First-principles data

r2SCAN+U+rVV10 run on Sr3Fe2O5Br2 (I4/mmm) finished: bulk modulus = 57 GPa
DFT-r2SCAN run on AlScCO (R3̄m) finished: bulk modulus = 185 GPa
DFT-r2SCAN run on GaY₂P (Cmcm) finished: bulk modulus = 79 GPa
DFT-PBEsol run on CeSrH₄ (P4/mmm) finished: bulk modulus = 49 GPa
r2SCAN+rVV10 run on In₅Se₆ (C2/m) finished: bulk modulus = 51 GPa
DFT-PBEsol run on Sr2Cu6P5 (I4/mmm) finished: bulk modulus = 105 GPa
DFT-r2SCAN run on CuYSeS (P3m1) finished: bulk modulus = 74 GPa
DFT-r2SCAN run on La4O4Se3 (Amm2) finished: bulk modulus = 81 GPa
r2SCAN+U run on Fe32O35 (P1) finished: bulk modulus = 159 GPa
DFT-r2SCAN run on Th₅Nd (P4/mmm) finished: bulk modulus = 51 GPa
DFT-r2SCAN run on NiSn (P63/mmc) finished: bulk modulus = 126 GPa
DFT-r2SCAN run on Nb₂TaB₆ (P6/mmm) finished: bulk modulus = 303 GPa
DFT-r2SCAN run on V₅Te₈ (C2/m) finished: bulk modulus = 49 GPa
r2SCAN+rVV10 run on AgSbTe (Pnma) finished: bulk modulus = 42 GPa
DFT-r2SCAN run on Cd₂HgTe₃ (Cc) finished: bulk modulus = 40 GPa
DFT-r2SCAN run on molybdenum monocarbide (F4̄3m) finished: bulk modulus = 235 GPa